Q: What does HSE give for an Al<sub>Si</sub> center (site 3 of 10) in Si<sub>5</sub>C in Cm (1 in every 30 substituted) (remark: doubtful: it includes the strain energy of another functional's geometry)?
A: The substitution energy is 0.06 eV.